| Compound | Symmetry | Method | Result |
|---|---|---|---|
| Sr<sub>2</sub>TiTaO<sub>6</sub> | #2 | r2SCAN+U | field gradient Vzz (Sr) -3.16 ×10²¹ V/m²; field gradient's asymmetry (Sr) 0.13; quadrupole coupling size (Sr) 23.3 MHz; highest NQR line (Sr) 3.88 MHz; field gradient Vzz (Ti) 5.91 ×10²¹ V/m²; field gradient's asymmetry (Ti) 0.29 |
| CaSc<sub>2</sub>S<sub>4</sub> | #62 | DFT-r2SCAN | field gradient Vzz (Ca) 0.46 ×10²¹ V/m²; field gradient's asymmetry (Ca) 0.07; quadrupole coupling size (Ca) 0.456 MHz; highest NQR line (Ca) 0.098 MHz |
| ScTiSe<sub>3</sub> | #12 | DFT-r2SCAN | field gradient Vzz (Sc) 0.67 ×10²¹ V/m²; field gradient's asymmetry (Sc) 0.09; quadrupole coupling size (Sc) 3.54 MHz; highest NQR line (Sc) 0.758 MHz; field gradient Vzz (Ti) -3.32 ×10²¹ V/m²; field gradient's asymmetry (Ti) 0.58 |
| Ca2MnSi2 | C2/m | DFT-r2SCAN | field gradient Vzz (Mn) -1.56 ×10²¹ V/m²; field gradient's asymmetry (Mn) 0.47; quadrupole coupling size (Mn) 12.5 MHz; highest NQR line (Mn) 3.59 MHz |